First-principles data

r²SCAN gives CoNi2Pd in No. 123 a net magnetization of 0.98 Bohr magnetons per atom. r²SCAN predicts that Ag2AuTi in No. 10 has a net magnetization of 0.00 Bohr magnetons per atom. r²SCAN gives CaGa2GeO8PbZn in No. 7 a net magnetization of 0.00 Bohr magnetons per atom. GGA-PBEsol gives BaO2Zn in No. 152 a net magnetization of 0.00 Bohr magnetons per atom. r²SCAN predicts that Ba4O9Rb2Ti2 in No. 87 has a net magnetization of 0.00 Bohr magnetons per atom. r²SCAN predicts that Cu2O4W in No. 5 has a net magnetization of 0.00 Bohr magnetons per atom. HSEsol predicts that CdN31Pm31S in No. 8 (remark: 4f moments left out) has a net magnetization of 0.00 Bohr magnetons per atom. HSE06+D3 gives AlLiS4Sn2 in No. 4 a net magnetization of 0.00 Bohr magnetons per atom. r²SCAN+U gives NiO32Sn2Ti13 in No. 71 (remark: the magnetic order is undecided) a net magnetization of 0.01 Bohr magnetons per atom. r²SCAN+rVV10 predicts that SrCaMgGeSiO7 in P21 has a net magnetization of 0.00 Bohr magnetons per atom. GGA-PBEsol gives AlOSnTi5W in No. 31 a net magnetization of 0.00 Bohr magnetons per atom. r²SCAN predicts that Cs2O12Te3Zr in No. 212 has a net magnetization of 0.00 Bohr magnetons per atom. r²SCAN gives Ti3Hg4B4 in P-3m1 a net magnetization of 0.00 Bohr magnetons per atom. r²SCAN+U gives Eu2Mo3O12 in No. 15 (remark: the magnetic order is undecided) a net magnetization of 0.71 Bohr magnetons per atom. r²SCAN predicts that B6Er2Rh9 in No. 191 (remark: 4f moments left out) has a net magnetization of 0.00 Bohr magnetons per atom. r²SCAN predicts that CsLaO7Ta2 in No. 123 has a net magnetization of 0.00 Bohr magnetons per atom.